DFT results

Within HSE06, vanadium on the Cr site in orthorhombic ScCrO<sub>4</sub> (Cmcm, no. 63) (substituted fraction x = 1/6) (remark: doubtful: it includes the strain energy of another functional's geometry) is found to have a ΔE<sub>sub</sub> of -3.5 eV.
Within r²SCAN, the neutral V<sub>B</sub> defect in cubic Co<sub>3</sub>BSn (Pm-3m, no. 221) (simulation box of 35 atoms) is found to have a mean outward NN displacement Δr around the defect of -0.088 Å and a maximum displacement of a host atom from its unrelaxed position of 0.103 Å.
trigonal Ta<sub>3</sub>W<sub>3</sub>C<sub>2</sub>N<sub>4</sub> (P3m1, no. 156) was studied in HSE06, where its bulk elastic modulus equals 395 GPa.
Within HSE06, HfTiZr2O2 (Pm) is found to have an isotropic aggregate V<sub>S</sub> of 3.706 km/s and a Debye characteristic temperature from elastic data of 498.8 K.
Within r²SCAN, the Al<sub>Ga</sub> defect (5-fold site) in hexagonal CaPt<sub>4</sub>Ga<sub>6</sub> (P-6m2, no. 187) (substituted fraction x = 1/18) is found to have a ΔE<sub>sub</sub> of -0.6 eV.
Within PET-OMAD-S (machine-learned potential), Ga2In2B2AsSb5 (Pmm2) is found to have a volume of 25 Å^3/atom.
Within r2SCAN+SOC, the Tl<sub>Zn</sub> defect in rhombohedral InGaZnO<sub>4</sub> (R3m, no. 160) (substituted fraction x = 1/4) is found to have a ΔE<sub>sub</sub> of 3.2 eV.
An isolated sheet of monoclinic V<sub>2</sub>MnBr<sub>6</sub> (C2/m, no. 12) (1-layer-thick film) was studied in PBEsol+SOC (remark: not the ground state), where its largest local magnetic moment (spin contribution) equals 4.423 μB and its maximum on-site orbital magnetic moment (absolute value) equals 0.010 μB.